We ran ωB97X-D3(BJ) on the transition state of the gas-phase abstraction CuCl + GeH3 → Cu + GeH3Cl (doublet path) and found that its Cu-Cl distance (breaking bond) is 2.28 Å, its Cu-Cl Mayer bond order (breaking bond) is 0.51, its Ge-Cl distance (forming bond) is 2.41 Å and its Ge-Cl Mayer bond order (forming bond) is 0.56.